Simulation summary

1. diffusion of the pair of substitutional S and a vacancy on Ni sites along the Σ5 (310)[001] symmetric tilt grain boundary in CsCl-type NiAl: DFT (PBEsol) (remark: not checked against measurements) energy change on moving the defect from bulk NiAl to the boundary (negative if energetically favourable) -2.15 eV